[r2SCAN-D4//ωB97X-D3(BJ)] the gas-phase oxidative addition Rh(EtCp) + HF → RhH(EtCp)F (remark: the same calculation in ωB97M-V missed its lab check on activation energies): ΔH‡(298 K) relative to separated reactants on the triplet surface = -12.0 kJ mol⁻¹
[r2SCAN-D4//ωB97X-D3(BJ)] gas-phase ligand-exchange reaction SiBr₄ + TiCl₄ → SiBr₃Cl + TiBrCl₃ (remark: not checked against measurements): Δ‡H at 298 K (singlet PES, referenced to separated reactants) = 117.8 kJ mol⁻¹
[PBE0-D3(BJ)//ωB97X-D3(BJ)] the gas-phase protolysis NiCp(NO) + HCOOH → Ni(HCOO)(NO) + CpH (remark: the same calculation in ωB97M-V missed its lab check on activation energies; spin-contaminated; part of the path wasn't followed, so the barrier may be higher): Δ‡H at 298 K (singlet PES, referenced to separated reactants) = 68.4 kJ mol⁻¹
[ωB97M-V//ωB97X-D3(BJ)] homogeneous gas-phase protolytic reaction between Zr(CH₃O)₂Cl₂ and CH₃OH producing Zr(CH₃O)₃Cl and HCl (remark: this method missed its lab check on activation energies; the saddle lies below the separated products): Δ‡H at 298 K (singlet PES, referenced to separated reactants) = 8.3 kJ mol⁻¹
[CCSD(T)//ωB97X-D3(BJ)] formation of MoH(OH)Br₄ from MoBr₄ and H₂O by gas-phase oxidative addition (remark: the same calculation in ωB97M-V missed its lab check on activation energies; a lower saddle may exist; its basis overbinds saddles with such heavy atoms, so the barrier is probably too low): Δ‡H at 298 K (singlet PES, referenced to separated reactants) = 190.5 kJ mol⁻¹
[ωB97M-V//ωB97X-D3(BJ)] gas-phase reaction HfCp2Cl2 + Si(NH2)4 → Hf(NH2)Cp2Cl + SiCl(NH2)3, second reactant: a molecular model of an amino group; surface modeled: silicon nitride (remark: not checked against measurements; part of the path wasn't followed, so the barrier may be higher): Δ‡H at 298 K (singlet PES, referenced to separated reactants) = 79.5 kJ mol⁻¹
[r2SCAN-D4//ωB97X-D3(BJ)] gas-phase silylation MoO2(acac)2 + SiH2Cl2 → MoO2(SiHCl2)(acac) + Hacac, Hacac: acetylacetone (enol), acac: acetylacetonate (remark: not checked against measurements): Δ‡H at 298 K (singlet PES, referenced to separated reactants) = 185.3 kJ mol⁻¹
[r2SCAN-D4//ωB97X-D3(BJ)] homogeneous gas-phase protolytic reaction between SiCl(CH₃)₃ and HI producing SiClI(CH₃)₂ and CH₄ (remark: the same calculation in ωB97M-V missed its lab check on activation energies): Δ‡H at 298 K (singlet PES, referenced to separated reactants) = 131.2 kJ mol⁻¹
[PBE0-D3(BJ)//ωB97X-D3(BJ)] gas-phase protolysis Pt(MeCp)(CH3)3 + HBr → Pt(CH₃)₃Br + MeCpH, MeCpH: 1-methylcyclopentadiene (remark: the same calculation in ωB97M-V missed its lab check on activation energies): Δ‡H at 298 K (singlet PES, referenced to separated reactants) = 56.1 kJ mol⁻¹
[r2SCAN-D4//ωB97X-D3(BJ)] gas-phase protolysis MoO2(acac)2 + HCOOH → MoO2(HCOO)(acac) + Hacac, Hacac: acetylacetone (enol), acac: acetylacetonate (remark: the same calculation in ωB97M-V missed its lab check on activation energies; the saddle lies below the separated products): Δ‡H at 298 K (singlet PES, referenced to separated reactants) = -19.5 kJ mol⁻¹
[PBE0-D3(BJ)//ωB97X-D3(BJ)] the gas-phase protolysis GeClI3 + HI → GeI4 + HCl (remark: the same calculation in ωB97M-V missed its lab check on activation energies): Δ‡H at 298 K (singlet PES, referenced to separated reactants) = 118.0 kJ mol⁻¹
[PW6B95-D3(BJ)//ωB97X-D3(BJ)] homogeneous gas-phase protolytic reaction between SiH₂I₂ and (CH₃)₂NNH₂ producing SiHI₂NHN(CH₃)₂ and H₂ (remark: the same calculation in ωB97M-V missed its lab check on activation energies): Δ‡H at 298 K (singlet PES, referenced to separated reactants) = 133.3 kJ mol⁻¹
[PW6B95-D3(BJ)//ωB97X-D3(BJ)] silyl-transfer reaction Co(CH₂CHCH₂)(CO)₃ + Si₂Cl₆ → Co(SiCl₃)(CO)₃ + SiCl₃CH₂CHCH₂ in the gas phase (remark: not checked against measurements; part of the path wasn't followed, so the barrier may be higher): Δ‡H at 298 K (singlet PES, referenced to separated reactants) = 136.8 kJ mol⁻¹
[r2SCAN-D4//ωB97X-D3(BJ)] addition RuOF₄(g) + HBr(g) → Ru(OH)BrF₄(g) (remark: not checked against measurements; spin-contaminated; part of the path wasn't followed, so the barrier may be higher; a far lower saddle may exist): ΔH‡(298 K) relative to separated reactants on the triplet surface = 69.5 kJ mol⁻¹
[ωB97M-V//ωB97X-D3(BJ)] gas-phase Ir(Me-amd)(CO)₂ + HCl → IrCl(CO)₂ + HMe-amd, HMe-amd: N,N'-dimethylacetamidine, Me-amd: N,N'-dimethylacetamidinate (remark: this method missed its lab check on activation energies; the saddle lies below the separated products): Δ‡H at 298 K (singlet PES, referenced to separated reactants) = -2.7 kJ mol⁻¹
[r2SCAN-D4//ωB97X-D3(BJ)] homogeneous gas-phase protolytic reaction between Al(CH₃)(OH)Cl and H₂O producing Al(OH)₂Cl and CH₄ (remark: the same calculation in ωB97M-V missed its lab check on activation energies): Δ‡H at 298 K (singlet PES, referenced to separated reactants) = -25.6 kJ mol⁻¹
[PW6B95-D3(BJ)//ωB97X-D3(BJ)] Sb(N(CH₃)₂)3 + NH₂ → Sb(CH₃NCH₂)(N(CH₃)₂)2 + NH₃ in the gas phase (remark: the same calculation in ωB97M-V missed its lab check on activation energies): ΔH‡(298 K) relative to separated reactants on the doublet surface = -2.7 kJ mol⁻¹
[CCSD(T)//ωB97X-D3(BJ)] formation of CuH(GeH₃)Cl from CuCl and GeH₄ by gas-phase oxidative addition (remark: the same calculation in ωB97M-V missed its lab check on activation energies; a large T1 diagnostic; its basis overbinds saddles with such heavy atoms, so the barrier is probably too low): ΔH‡(298 K) relative to separated reactants on the triplet surface = 259.9 kJ mol⁻¹
[CCSD(T)//ωB97X-D3(BJ)] the gas-phase protolysis Ga(C2H5)I2 + HI → GaI3 + C2H6 (remark: the same calculation in ωB97M-V missed its lab check on activation energies; its basis overbinds saddles with such heavy atoms, so the barrier is probably too low): Δ‡H at 298 K (singlet PES, referenced to separated reactants) = 44.1 kJ mol⁻¹
[r2SCAN-D4//ωB97X-D3(BJ)] gas-phase abstraction Hf(N(CH3)2)3Cp + H → Hf(CH3NCH2)(N(CH3)2)2Cp + H2 (remark: the same calculation in ωB97M-V missed its lab check on activation energies): ΔH‡(298 K) relative to separated reactants on the doublet surface = -24.5 kJ mol⁻¹
[ωB97M-V//ωB97X-D3(BJ)] formation of PtH(CH₃O)(CH₃)₂(CO) from Pt(CH₃)₂(CO) and CH₃OH by gas-phase oxidative addition (remark: this method missed its lab check on activation energies): Δ‡H at 298 K (singlet PES, referenced to separated reactants) = 104.5 kJ mol⁻¹
[PBE0-D3(BJ)//ωB97X-D3(BJ)] gas-phase protolysis Ti(N(CH3)2)4 + (CH3)2NNH2 → Ti(CH3N(CH3)NH)(N(CH3)2)3 + HN(CH3)2 (remark: the same calculation in ωB97M-V missed its lab check on activation energies): Δ‡H at 298 K (singlet PES, referenced to separated reactants) = 29.5 kJ mol⁻¹
[PW6B95-D3(BJ)//ωB97X-D3(BJ)] gas-phase protolysis Rh(EtCp)(chd) + HCOOH → Rh(HCOO)(chd) + EtCpH, EtCpH: 1-ethylcyclopentadiene, chd: 1,3-cyclohexadiene (remark: the same calculation in ωB97M-V missed its lab check on activation energies): Δ‡H at 298 K (singlet PES, referenced to separated reactants) = 117.8 kJ mol⁻¹
[PW6B95-D3(BJ)//ωB97X-D3(BJ)] gas-phase abstraction Ru(acac)2(CO)2 + OH → Ru(CH3C(O)CHC(CH2)O)(acac)(CO)2 + H2O, acac: acetylacetonate (remark: the same calculation in ωB97M-V missed its lab check on activation energies): ΔH‡(298 K) relative to separated reactants on the doublet surface = -19.1 kJ mol⁻¹